Computed values

VS (P-6m2)
functional: DFT-PBE
net magnetic moment μ: 0.00 μB per atom

TlFe4Te5 (C2/m)
functional: DFT-r2SCAN
net magnetic moment μ: 0.00 μB per atom

LiBa5Nb4O15 (R-3m)
functional: DFT-r2SCAN
remark: the magnetic order is undecided
net magnetic moment μ: 0.04 μB per atom

CuAuCl4 (Pccm)
functional: r2SCAN+D4
net magnetic moment μ: 0.00 μB per atom

Sc2Rh (I4/mmm)
functional: DFT-PBE
net magnetic moment μ: 0.00 μB per atom

LaNi5Ge3 (Cmcm)
functional: DFT-r2SCAN
net magnetic moment μ: 0.00 μB per atom

Na5LiO3 (P-3m1)
functional: DFT-r2SCAN
net magnetic moment μ: 0.00 μB per atom

BaNi2Ge2 (I4/mmm)
functional: r2SCAN+rVV10
net magnetic moment μ: 0.00 μB per atom

RbHg2 (Fd-3m)
functional: DFT-r2SCAN
net magnetic moment μ: 0.00 μB per atom

ReNF3 (I-4)
functional: r2SCAN+rVV10
net magnetic moment μ: 0.00 μB per atom

Rb2KAlF6 (Fm-3m)
functional: DFT-r2SCAN
net magnetic moment μ: 0.00 μB per atom

UMnC2 (Pnma)
functional: r2SCAN+rVV10
net magnetic moment μ: 0.00 μB per atom

K2Ac3Te4 (P-3m1)
functional: r2SCAN+rVV10
net magnetic moment μ: 0.00 μB per atom

Ag2HgSnS4 (P-42c)
functional: r2SCAN+rVV10
net magnetic moment μ: 0.00 μB per atom

VMnB8 (P2_12_12)
functional: DFT-PBE
net magnetic moment μ: 0.00 μB per atom

Ba2AuP (Cmcm)
functional: DFT-r2SCAN
net magnetic moment μ: 0.00 μB per atom

Mn3Al (I4/mmm)
functional: DFT-r2SCAN
net magnetic moment μ: 0.51 μB per atom

CeRhAl4Si2 (P4/mmm)
functional: DFT-r2SCAN
remark: the magnetic order is undecided
net magnetic moment μ: 0.00 μB per atom

Bi2B2O3Te3 (P321)
functional: r2SCAN+rVV10
net magnetic moment μ: 0.00 μB per atom

InNbO3 (I-42d)
functional: DFT-r2SCAN
net magnetic moment μ: 0.00 μB per atom

Na2AuSb (Cmcm)
functional: DFT-r2SCAN
net magnetic moment μ: 0.00 μB per atom

RbCdAuSe2 (Cmme)
functional: r2SCAN+rVV10
net magnetic moment μ: 0.00 μB per atom

Li3Fe2V3O8 (C2/m)
functional: r2SCAN+U
remark: the magnetic order is undecided
net magnetic moment μ: 0.38 μB per atom

TmBi2O4I (P4/mmm)
functional: r2SCAN+rVV10
remark: 4f moments left out
net magnetic moment μ: 0.00 μB per atom